Task: estimate the mBJ result for Sc₂AlN₃ (space group C2/m, No. 12).
Answer: electron effective mass m* 0.38 mₑ

Q: What does GGA-PBE give for MgCdZnO₃ (space group P3m1, No. 156) (under biaxial strain of +2% in the (112̄0) plane)?
A: The electron effective mass m* is 0.20 mₑ.

Task: estimate the PBEsol+D3(BJ) result for Al4PAs3 (space group Pmm2) (-2.4% biaxial strain in the (001) plane, other dimensions held).
Answer: electron effective mass m* 0.29 mₑ

Task: estimate the GGA-PBEsol result for β-CrPO₄ (under biaxial strain of +3% in the (001) plane, other dimensions fixed) (remark: not the ground state).
Answer: electron effective mass m* 1.25 mₑ

Task: estimate the RPBE result for a sheet of WMoTe4 (+1.6% biaxial strain in its plane).
Answer: electron effective mass m* 0.38 mₑ

Task: estimate the GGA-PBE result for Sc2Al5BN8 (space group P3m1) (remark: doubtful).
Answer: electron effective mass m* 1.08 mₑ

Task: estimate the PBE+D3 result for MgSn₅O₆ (space group P4mm, No. 99).
Answer: electron effective mass m* 0.34 mₑ

Task: estimate the GGA-PBEsol result for Cd₆S₅Se (space group P3m1, No. 156) (under biaxial strain of +1.6% in the (101̄0) plane, other dimensions fixed).
Answer: electron effective mass m* 0.10 mₑ

Task: estimate the r²SCAN result for Sr₂ZrSnO₆ (space group P4/mbm, No. 127).
Answer: electron effective mass m* 0.38 mₑ

Q: What does GGA-PBEsol give for ordered In₁.₅Al₀.₅O₃ (space group R3, No. 146)?
A: The electron effective mass m* is 0.21 mₑ.

Task: estimate the r²SCAN result for Pb₃HfSn₂O₉ (space group Cmmm, No. 65) (remark: doubtful).
Answer: electron effective mass m* 0.32 mₑ

Task: estimate the r²SCAN+rVV10 result for Sr₃SnZr₂O₉ (space group Cmmm, No. 65) (pressurized to 12 GPa).
Answer: electron effective mass m* 0.83 mₑ

Q: What does AM05 give for SnSi5Ge6 (space group C2) (remark: doubtful)?
A: The electron effective mass m* is 0.28 mₑ.

Q: What does GGA-PBEsol give for Ta₂O₅ (space group Pmmn, No. 59) (-1% [001] uniaxial strain)?
A: The electron effective mass m* is 0.40 mₑ.

Q: What does mBJ give for spinel MgGa₂O₄?
A: The electron effective mass m* is 0.39 mₑ.

Task: estimate the GLLB-SC result for Ba₂BiTaO₆ (space group Pmm2, No. 25) (+3% [001] uniaxial strain, lateral dimensions fixed) (remark: doubtful: the k-points may have missed a band edge, or a crossing of bands).
Answer: electron effective mass m* 1.27 mₑ

Task: estimate the GGA-PBEsol result for Ba₃In₂O₆ (space group I4/mmm, No. 139).
Answer: electron effective mass m* 0.31 mₑ

Q: What does r²SCAN+D3(BJ) give for In3GaTeSe3 (space group Pm)?
A: The electron effective mass m* is 0.12 mₑ.

Q: What does vdW-DF give for AuCuIn2O4 (space group C2/m) (-2.4% uniaxial strain along [100], other dimensions held)?
A: The electron effective mass m* is 0.56 mₑ.

Task: estimate the GGA-PBE result for Sr2ZrHfO6 (space group Amm2) (at 4 GPa).
Answer: electron effective mass m* 0.55 mₑ

Q: What does GGA-PBEsol give for ordered AlAs₀.₅Sb₀.₅ (space group P3m1, No. 156) (remark: doubtful: the gap is so narrow that the bands may be inverted)?
A: The electron effective mass m* is 0.10 mₑ.

Task: estimate the TASK result for AlGa₂N₃ (space group Cc, No. 9) (-0.5% [100] uniaxial strain).
Answer: electron effective mass m* 0.25 mₑ

Task: estimate the GGA-PBE result for RbAsF6 (space group R-3) (-2.4% uniaxial strain along [0001], other dimensions held).
Answer: electron effective mass m* 1.06 mₑ

As measured, SiO2 (amorphous) has an electron mass of 0.5 m_e (film, tunnelling effective mass, thermally grown thin oxide, Fowler-Nordheim tunnelling).
Task: estimate the r²SCAN result for SiO₂ (space group Fddd, No. 70) (under biaxial strain of -0.5% in the (001) plane).
Answer: electron effective mass m* 0.52 mₑ

Q: What does mBJ give for AuAlS2 (space group P63/mmc)?
A: The electron effective mass m* is 0.35 mₑ.

Q: What does GGA-PBE give for NaAlSiO₄ (space group P6₃, No. 173)?
A: The electron effective mass m* is 0.51 mₑ.

Q: What does GGA-PBEsol give for Ba₂ZrSnO₆ (space group Fm3̄m, No. 225)?
A: The electron effective mass m* is 0.46 mₑ.

Q: What does rev-vdW-DF2 give for SbI3 (space group R-3) (on the lattice of AsI3)?
A: The electron effective mass m* is 0.38 mₑ.

In experiments on Si3N4 (amorphous), the electron mass is 0.5 m_e (film, approximate value).
Task: estimate the GGA-PBE result for willemite-II Si₃N₄ (+1.12% [001]/[110] shear strain) (remark: doubtful).
Answer: electron effective mass m* 0.73 mₑ

Q: What does GGA-PBE give for TiSiO4 (space group Cmmm)?
A: The electron effective mass m* is 0.84 mₑ.

Q: What does r²SCAN+D4 give for CsCaH₃ (space group Pm3̄m, No. 221)?
A: The electron effective mass m* is 0.47 mₑ.

Task: estimate the GGA-PBEsol result for Ba₂Ca₃As₂O₂ (space group I4/mmm, No. 139).
Answer: electron effective mass m* 0.55 mₑ